{"formula": "amorphous InGaZnO4", "case": "Ga atom (bonded to 4 O; 2.66 Å from the defect) at interstitial H (charge -1; as a hydroxyl; nearest metals Zn at 2.4 Å, Ga at 2.7 Å, In at 2.8 Å, In at 2.9 Å and Zn at 3.3 Å)", "xc": "HSE06 on r2SCAN geometries", "remark": "such values missed their lab check; a learned potential made the glass; metals trap two of the electrons, and in HSE06 such forms are almost never as stable as charge +1; includes a lasting rearrangement of the glass", "C_Q(⁷¹Ga) [MHz]": 23.0}